According to HSE06, a nearest-neighbor Lu_Hf–Lu_Hf pair in monoclinic HfO2 (P2_1/c, No. 14) (total magnetic moment 1 μB for q = +1 and 0 μB for q = 0) has a ΔQ (+1/0) of 3.56 amu^½ Å and a maximum atomic displacement between charge states +1 and 0 of 0.23 Å.
According to HISS, the point defect Si_C in beta-SiC (total magnetic moment 1 μB for q = +1 and 0 μB for q = 0) has a ΔQ (+1/0) of 0.77 amu^½ Å and a maximum atomic displacement between charge states +1 and 0 of 0.06 Å.
According to HISS, a nearest-neighbor H_i–Ca_Al pair in wurtzite AlN (P6_3mc, No. 186) (net magnetization 0 μB (q = 0), 1 μB (q = -1), metastable geometry for q = -1) (remark: one charge is never the lowest (negative U)) has a ΔQ (0/-1) of 1.59 amu^½ Å and a maximum atomic displacement between charge states 0 and -1 of 0.61 Å.